| Crystal | Case | Functional | Remark | Result |
|---|---|---|---|---|
| gas-phase reaction YCl2(hmds) → YCl2 + hmds | hmds: bis(trimethylsilyl)amido | r2SCAN-D4//PBE0-D3(BJ) | not checked against measurements | bond dissociation enthalpy (BDE) at 298 K 480.8 kJ/mol |
| β-Si₃N₄(0001) (6.0 OH/nm², 6.0 NH/nm²) after F substitution of 4.0 OH/nm² | cell area 1.50 nm² | r2SCAN+rVV10 | the starting surface has a lower form | pre-modification mean Bader charge of surface Si that becomes bonded to 1 added F 3.25 e; mean net atomic charge (Bader) after modification, surface Si with 1 added F neighbors 3.27 e; initial mean bond distance to back-bonded N neighbors, intact bonds, for surface Si that takes up 1 added F 1.724 Å; mean bond distance from surface Si carrying 1 added F to its back-bonded N neighbors, intact bonds, after modification 1.711 Å |